First-principles data

With GGA-PBEsol, we obtain for Ba3HfZrTiO9 (P3m1, no. 156) (remark: doubtful: the cell and its end members may not have kept one structure) a formation energy referenced to the P-3m1 phases of Ba3HfZr2O9 and Ba3HfTi2O9 of 0.286 meV per atom.